Computed values

H-H bond scission in adsorbed H2 to give 2 H* on Mo(110) precovered by 10.7 O nm⁻² (lateral cell area: 1.12 nm²) was studied in rev-vdW-DF2 (remark: not checked against measurements; the layer rearranges into a lower form than its reference; the layer has a lower arrangement that the search missed), where its reaction energy (each species adsorbed separately) equals -0.70 eV.
The reaction OMe* → H2C=O* + H* (ligand's decomposition on a metal; following MeOH → OMe* + H) on bare Ru(0001) (1.01 nm² cell) was studied in r2SCAN+rVV10 (remark: not checked against measurements), where its reaction energy equals -0.04 eV.